hydrogenated amorphous silicon carbide (SiC:H) with 42% H (modelled as Si40C44H60), reaction Si-CH3 + HF → Si-F + CH4 of one molecule with one Si-CH3 bond, at one 1.85 Å bond picked for a low transition state, with the attacked Si bonded to 4 C, and the leaving C to 3 H and 1 Si at angles of 105°, 111° and 116° to the bond
functional: PBE0-D3(BJ) on r²SCAN+rVV10 geometries
remark: barely checked against measurements; the glass is a bond-switching model; probably about 0.2 eV too low, to judge by coupled cluster on molecules
transition-state energy relative to the gas-phase molecule and pristine glass: 1.26 eV
ETS − E(lowest state of the molecule beside the bond): 1.64 eV

Lu,Nb-codoped polar orthorhombic HfO2 (Pca2₁) with 12.5% Lu and 12.5% Nb on the cation sites, stress-free, one quasi-random Hf24Lu4Nb4O64 cell, single domain, axis 1 the long one and 3 along the polarization as counted from fluorite
functional: r²SCAN+rVV10
remark: not checked against measurements
stress-form piezoelectric constant (e33): -1.47 C/m2
stress-form piezoelectric constant (e31): -1.92 C/m2
stress-form piezoelectric constant (e32): -1.60 C/m2
stress-form piezoelectric constant (e15): -0.29 C/m2
stress-form piezoelectric constant (e24): 0.74 C/m2

CH3CHCHC on Ru(0001)
functional: rev-vdW-DF2
net Bader charge of the adsorbate: -0.56 e
work-function difference between the surface with and without the adsorbate, one adsorbate per 1.02 nm²: -0.67 eV
highest harmonic vibrational frequency of the adsorbate: 3030 cm⁻¹

monoclinic (P21/c) Hf0.5Zr0.5O2 with Y on 6.25% of the cation sites, compensating vacancies on 1.56% of the O sites and uncompensated vacancies on 3.12% of the O sites, stress-free, one quasi-random Hf15Zr15Y2O61 cell
functional: r2SCAN
remark: not checked against measurements; an electronic state is unsure
shortest pseudocubic lattice parameter: 5.160 Å
pseudocubic lattice parameter bpc, with apc ≤ bpc ≤ cpc: 5.207 Å
longest pseudocubic axis: 5.326 Å

perovskite CaTiO3 with 1 Y for Ti and 1 interstitial H in 8 formula units, lowest arrangement found, stress-free, space group P1, pseudocubic axes a ≤ b ≤ c, single domain at 0 K and fixed strain
functional: LDA
remark: the same calculation in r2SCAN+rVV10 missed its lab check; seems to include a switch that may be irreversible; the cell is polar, so this may be a frozen ferroelectric's response; r2SCAN+rVV10 overestimates undoped CaTiO3's permittivity
εr along b between E = −1 and +1 MV/cm: 126
electric-field-induced polarisation at 1 MV/cm along the stiffer of +b and −b: 7.54 μC cm⁻²
charged energy density for a b-axis field of 1 MV/cm with the dielectrically stiffer polarity: 3.16 J/cm³
P_ind along b at 1 MV/cm (softer field polarity): 14.63 μC cm⁻²
Wst (1 MV/cm, E ∥ b, softer sense): 3.18 J/cm³

h-ZrRuAs, r2SCAN structure
functional: r²SCAN with spin–orbit coupling + Boltzmann transport with a constant relaxation time
remark: the same calculation in r2SCAN missed its lab check on Hall coefficients for a constant mean free path; so anisotropic that a polycrystal's value can lie far from the mean
normal Hall coefficient at 295 K (low field along a, negative for n-type conduction): -1.38 ×10⁻¹⁰ m³/C
low-field ordinary Hall coefficient RH at 295 K for B ∥ c: 20.6 ×10⁻¹⁰ m³/C
directionally averaged low-field Hall coefficient R0 at T = 295 K: 5.96 ×10⁻¹⁰ m³/C

β-WB, r2SCAN structure, axes c < a < b
functional: PBEsol
G/A (ballistic) across (111): 1.07 ×10¹⁵ S/m²

V_O complex with 2 N replacing 2 neighboring O, near the a-HfO2/a-In2O3 interface, 0.6 Å into the amorphous In2O3 from interface 1
functional: HSE06
remark: one site in one model
total spin magnetic moment (q = 0): 0.00 Bohr magnetons

2H-AlN, interstitial nitrogen (N_i), charge +2, spin 1/2, about C1 symmetry, nucleus: Al with 4 N at 1.83 to 1.95 Å, 2.75 Å from the atom with the most spin
functional: HSE06
remark: the isotropic part lacks core polarization
isotropic ²⁷Al HFCC: 48.3 MHz
²⁷Al anisotropic hyperfine constant b (A∥ = a + 2b): 8.48 MHz

gas-phase ion-pair formation e⁻ + Ru(C6H6)(cod) → Ru(C6H6)⁻ + cod⁺ + e⁻, cod: 1,5-cyclooctadiene
functional: ωB97M-V//ωB97X-D3(BJ)
remark: not checked against measurements
thermodynamic threshold (T = 0 K): 11.76 eV

W (space group Im-3m), P trapped at a vacancy, P next to 14 W, including the vacancy's formation, P taken from P2 gas
functional: PBEsol on rescaled r²SCAN geometries
remark: not checked against measurements
solution energy without ZPE correction: -0.15 eV
energy of dissolution (r2SCAN ZPVE included): -0.14 eV

an isolated pair of neutral P and Sr atoms, lowest electronic state found, relative to the separate atoms
functional: scalar-relativistic MP2
remark: not checked against measurements; less sure, as one determinant describes the pair poorly
V(r = 2.4 Å): -0.429 eV

the gas-phase dissociative electron attachment e⁻ + nBu → C2H5⁻ + C2H4, parent molecule: butyl radical
functional: ωB97M-V//ωB97X-D3(BJ)
remark: not checked against measurements
thermodynamic threshold (T = 0 K): 1.18 eV

defect complex V_O + 2 H near the heterointerface of an amorphous Al2O3 film on amorphous In3GaZn2O8, 2.6 Å into the amorphous In3GaZn2O8 from interface 1
functional: HSE06
remark: one site in one model; the passivant doesn't stay bonded at the defect; this method missed its lab check
isotropic part of the 115In hyperfine tensor at the atom with the largest spin, charge state +3: 6928.7 MHz

AlH2F* → AlH2* + F* on Mo(110)
functional: optB88-vdW//rev-vdW-DF2
remark: this method puts whole depositions too far uphill
surface reaction energy ΔE, each adsorbate in its own cell: 0.78 eV

4H-SiC (space group P63mc), H migration by the interstitial mechanism, path: the lowest for long-range travel within one plane, charge -1
functional: r2SCAN
remark: a rival form or path lies close; not checked against measurements
migration volume (positive if pressure raises the barrier): 2.6 Å³
dE_m/dε for in-plane biaxial strain, (001) plane (ε > 0 in tension): -60 meV/%
smallest signed change in migration barrier per unit tensile strain over all orientations, uniaxial stress along [100]: -39 meV/%
max. dE_m/dε over orientations (uniaxial stress ∥ [100], tensile ε > 0): -16 meV/%

Si(100)-(2×1), with one Cl on each dimer atom, reaction Cl* + GeH4 → H* + GeH3Cl, 1.18 nm² cell, gas at 10 Pa
functional: transition-state theory on HSE06-D3(BJ)//r²SCAN+rVV10
remark: r2SCAN+rVV10 missed its lab check on sticking probabilities
base-10 logarithm of the per-site net rate in s⁻¹ at 150 °C, assuming no competing reactions: -15.7
base-10 logarithm of the per-site net rate in s⁻¹ at 250 °C, assuming no competing reactions: -12.4
base-10 logarithm of the per-site net rate in s⁻¹ at 350 °C, assuming no competing reactions: -10.1
base-10 logarithm of the per-site net rate in s⁻¹ at 450 °C, assuming no competing reactions: -8.4

SiH3SiHSiH3 on the Si-terminated IrSi(011) surface (axes b < a < c)
functional: rev-vdW-DF2
remark: this method missed its lab check; an adsorbate has partly split; some starts fell apart, so it may be short-lived
formation energy referenced to gas-phase SiH4 and H2: -2.16 eV

hydroxylated monoclinic HfO2(-111), with 2.3 terminal OH and 2.3 bridging OH per nm², surface Hf atom (bonded to 6 O, and to O of the adsorbate; 1.6 Å below the adsorbate-free surface's top heavy atom) beside intact adsorbed O3, coverage 0.76 per nm²
functional: r²SCAN+rVV10
shortest Hf–O bond: 2.03 Å
maximum bond distance r_max(Hf–O): 2.21 Å
Hf(surface)-O(adsorbate) bond distance: 2.32 Å

bixbyite In2O3, indium-site potassium (K_In), S6-symmetric In site, charge -2
functional: HSE06
shortest K–O distance around K (×6): 2.51 Å
longitudinal force constant ΦL(K–O) for the 6 O atoms nearest to K: 2.5 eV/Å²

gaseous GaH(NMe2), name: (dimethylamido)hydridogallium
functional: ωB97X-D3(BJ)
centre-to-ligand Ga–H distance: 1.593 Å
Ga–N interatomic distance: 1.829 Å
H–Ga–N angle: 116 deg

MoGe2 (space group Pnma, No. 62), r2SCAN structure, axes b < a < c
functional: r²SCAN with spin–orbit coupling
G/A (ballistic) across (001): 0.0710 ×10¹⁵ S/m²
G/A (ballistic) across (100): 0.0669 ×10¹⁵ S/m²
G/A (ballistic) across (010): 0.0762 ×10¹⁵ S/m²
G/A (ballistic) across (110): 0.0754 ×10¹⁵ S/m²
G/A (ballistic) across (101): 0.0717 ×10¹⁵ S/m²
G/A (ballistic) across (011): 0.0776 ×10¹⁵ S/m²

an O vacancy near the interface of amorphous SiO2 on amorphous InGaZnO4 (model 2), 3.4 Å into the amorphous InGaZnO4 from interface 2, at a site bonded to 1 Ga + 1 In + 1 Zn
functional: HSE06
remark: one site in one model; a metastable level; the glass itself may hold the carrier; this method missed its lab check; includes rebonding
vertical trap level ET − EV(a-InGaZnO4) for charge +1 → 0: 3.32 eV
relaxation energy after the vertical transition from charge +1 to 0: 1.26 eV
vertical trap level ET − EV(a-InGaZnO4) for charge 0 → +1: 0.27 eV
relaxation energy after the vertical transition from charge 0 to +1: 1.79 eV
ΔQ (+1/0): 16.9 amu^½ Å

the gas-phase dissociative ionization e⁻ + WO2Me2 → WO2Me⁺ + CH3 + 2 e⁻
functional: r²SCAN-D4//ωB97X-D3(BJ)
remark: not checked against measurements
thermodynamic threshold (T = 0 K): 11.99 eV